Calculated properties

Calculations on Cr_Hf in monoclinic hafnia [No. 14] (charge -2, spin 2, about C1 symmetry, nucleus: O with 2 Hf at 1.97 to 2.08 Å and 1 Cr at 1.98 Å, 1.98 Å from the atom with the most spin) with HSE06 hybrid DFT yield a l = 1 component of the spin population in the atom's PAW sphere of 0.002 electrons.
With ωB97M-V//ωB97X-D3(BJ), we obtain for gaseous Ni(NMe2)⁻ (triplet, anion of: (dimethylamido)nickel) (remark: the singlet is spin-contaminated, so the true gap is probably about twice this; a ground state's spin is unsure) a S–T gap E_singlet − E_triplet (without ZPVE) of 0.18 eV.
Calculations on silicon vacancy hopping in MoSi2 (molybdenum disilicide) [No. 139] (self-diffusion, element-rich limits from the pure elements or the onset of spontaneous vacancy formation, other compounds neglected) with optB86b-vdW on r²SCAN geometries (remark: the same calculation in r2SCAN missed its lab check; may not be converged with the cell's size; diffusion in real samples may be far faster) yield an activation energy of diffusion with equilibrium vacancies, Mo-rich of 2.10 eV and an activation energy of diffusion with equilibrium vacancies, Si-rich of 2.79 eV.
With ωB97X-D3(BJ), we obtain for the gas-phase reaction between MoO2I2 and HCHO yielding the addition product Mo(HCOO)(OH)I2 a singlet TS entropy with respect to the isolated reactants (step 1 of 2, 298 K, 1 bar) of -164.8 J/(mol K) and a vibrational zero-point term in H(TS) − H(separated reactants) for elementary step 1 of 2 along the singlet route of 8.1 kJ/mol.
With rev-vdW-DF2, we obtain for CH3C adsorbed on Cu(111) (A = 0.9 nm²) a mean reaction energy per adsorbate for forming the adlayer from CH4(g) and H2(g), at 1.1 nm⁻² of 2.84 eV, a mean reaction energy per adsorbate for forming the adlayer from CH4(g) and H2(g), at 2.2 nm⁻² of 2.81 eV, a mean reaction energy per adsorbate for forming the adlayer from CH4(g) and H2(g), at 3.3 nm⁻² of 2.80 eV, a mean reaction energy per adsorbate for forming the adlayer from CH4(g) and H2(g), at 4.4 nm⁻² of 2.78 eV, a mean reaction energy per adsorbate for forming the adlayer from CH4(g) and H2(g), at 5.5 nm⁻² of 2.84 eV and a mean reaction energy per adsorbate for forming the adlayer from CH4(g) and H2(g), at 6.7 nm⁻² of 2.90 eV.
With DFT-LDA, we obtain for ZrO2:Y,Mo (12.5 and 6.25 cat%, respectively) in the monoclinic P21/c phase (unstressed, disorder represented by a single Zr26Y4Mo2O64 quasirandom cell) (remark: not checked against measurements) a relative energy (polar Pca2_1 phase = 0) of -31.2 meV per formula unit.
Calculations on the Σ75 (7-51)[11-2] symmetric tilt grain boundary in CsCl-type NiAl with r2SCAN meta-GGA (remark: not checked against measurements; the cut leaves faces that lie above the crystal's plain ones; may depend on the cell's size) yield a work of separation per unit area of 2.93 J/m².
Calculations on the gas-phase dissociation ZrCl2(NH2)2⁺ → ZrCl(NH2)2⁺ + Cl with ωB97M-V//ωB97X-D3(BJ) (remark: not checked against measurements) yield an energy change on dissociation at 0 K of 2.34 eV.